amorphous In-Ga-Zn-O (In:Ga:Zn = 2:2:1), Ga atom (bonded to 4 O; 3.81 Å from the defect) at interstitial H (charge +1; as a hydroxyl; nearest metals In at 2.7 Å, Zn at 2.9 Å, In at 3.0 Å, Zn at 3.0 Å and In at 3.0 Å) / r2SCAN (remark: not checked against measurements; a learned potential made the glass; includes a lasting rearrangement of the glass; without the cell's charged background, about 0.2 eV higher per unit of positive charge; with the core hole its sign may differ) / initial-state Ga 1s binding-energy shift (relative to its element's mean in the defect-free film) 0.09 eV / initial-state Ga 1s binding-energy shift (relative to the same atom without the defect) -0.22 eV
α-Bi2Te3, silicon atom occupying a tellurium lattice site, on the 6c site with 3 Bi + 2 Te neighbours at a mean 3.36 Å, with the pure elements as reservoirs / HSE06 (remark: not checked against measurements) / formation energy with Fermi level in mid gap 2.43 eV / most stable charge with Fermi level in mid gap -2 e / formation energy with Fermi level at valence band top (charge +4) 1.02 eV / formation energy with Fermi level at valence band top (charge 0) 2.43 eV / formation energy with Fermi level at valence band top (charge -2) 3.29 eV
strained Si pseudomorphic on Si0.75Ge0.25(001), Si atom (bonded to 1 H at 1.67 Å, 3 Si at 2.34 Å and 1 Ge at 2.59 Å; bonded to the added H; 7.8 Å into the Si0.75Ge0.25 from the other interface) at interstitial H (charge -1; 7.7 Å into the Si0.75Ge0.25 from the interface) in a stack / r²SCAN ΔSCF on HSE06 geometries (remark: atoms' shifts narrowly missed their lab check; one small model of the interface; the frozen core made Si's shifts 12% too large in test molecules) / core-level Si 2p binding-energy shift (relative to the same atom without the defect) -0.43 eV
amorphous Ga-Zn oxide (Ga:Zn = 1:2), Zn atom (bonded to 3 O; to 4 O without the defect; 2.29 Å from the defect) at an O vacancy holding one H (charge -1; as H on metal; the missing O was bonded to 4 Zn; nearest metals Zn at 1.7 Å, Zn at 2.0 Å, Zn at 2.3 Å, Zn at 2.7 Å and Zn at 3.3 Å) / r2SCAN (remark: not checked against measurements; a learned potential made the glass; it may ionize in a larger cell; metals trap two of the electrons, and in HSE06 such forms are almost never as stable as charge +1; includes a lasting rearrangement of the glass; without the cell's charged background, about 0.2 eV higher per unit of positive charge; with the core hole its sign may differ) / initial-state Zn 1s binding-energy shift (relative to its element's mean in the defect-free film) 0.89 eV / initial-state Zn 1s binding-energy shift (relative to the same atom without the defect) 0.70 eV
cubic RuSi (space group Pm-3m), in uniaxial strain normal to (110), lateral lattice held / r2SCAN (remark: past the first instability in r2SCAN) / shortest Si-Si distance (among the unstrained crystal's neighbours, at the highest stress) 2.91 Å / longest Si-Si distance (among the unstrained crystal's neighbours, at the highest stress) 3.23 Å
wurtzite AlN (space group P6_3mc), silicon–silicon complex (Si_Al–Si_Al), charge 0 / r2SCAN / Bader charge of N (one atom 1.4 Å from the defect's centre) -2.30 e / Bader charge of N (one atom 2.0 Å from the defect's centre) -2.38 e / Bader charge of N (mean over 2 atoms 2.1 Å from the defect's centre) -2.38 e / Bader charge of Al (mean over 2 atoms 2.9 Å from the defect's centre) 2.40 e / Bader charge of N (one atom 3.0 Å from the defect's centre) -2.39 e / Bader charge of N (mean over 2 atoms 3.2 Å from the defect's centre) -2.38 e
vacancy on the Ga site near the interface of SiO2 on both polar surfaces of GaN, 5.9 Å into the GaN from interface 1, the Ga face, (0001), of GaN against SiO2, at a site bonded to 4 N / HSE06 (remark: one site in one model; the defect moves or rebonds away from this site; a broken-symmetry spin state; this method missed its lab check) / effective correlation energy U (charge +1) -0.27 eV
reaction Hf(NH2)Cp2* → HfCp2(NH)* + H* on Hf/N-terminated HfN(100) / harmonic transition-state theory on RPBE//rev-vdW-DF2 / log10 of the forward rate constant in s⁻¹ (200 °C) 2.5 / log10 of the forward rate constant in s⁻¹ (300 °C) 4.3 / log10 of the forward rate constant in s⁻¹ (400 °C) 5.6
surface step HCOOH* → HCO* + OH* on Rh (211) precovered by 1.7 (EtCp) per nm², 1.78 nm² cell / harmonic transition-state theory on rev-vdW-DF2 (remark: this method missed its lab check on clean surfaces' barriers) / log10 of the forward rate constant in s⁻¹ (200 °C) 6.2 / log10 of the forward rate constant in s⁻¹ (300 °C) 7.2 / log10 of the forward rate constant in s⁻¹ (400 °C) 7.9 / log10 of the backward rate constant in s⁻¹ (300 °C, per site at unit coverages) 2.0
interstitial H near the interface of amorphous Al2O3 on bixbyite In2O3(001), 2.6 Å into the bixbyite In2O3 from interface 2, bonded to 1 O at charge +1, bonded to 1 Al + 1 In at charge -1 / HISS (remark: one site in one model; shallow levels aren't counted) / stable charge across the gap of bixbyite In2O3 1 e
β-Si3N4(0001) with 6.0 NH2 and 6.0 NH per nm², band of the C-C stretch of CH3 bonded to C (mixed with the wag of CH2 bonded to C and Si; one mode per cell) at the reacting site after the step N-H* + Si(nPr)(OMe)3 → N-Si(nPr)(OMe)2* + MeOH, 1.5 nm² cell / rev-vdW-DF2 (remark: not checked against measurements; the product may have lower forms) / infrared intensity (per cell, field normal to the surface) 0.1 km/mol
single Sb adatom at a type-A step edge (square microfacet) of Ag(111) / r²SCAN+rVV10 / energy at the step's foot relative to the terrace -0.874 eV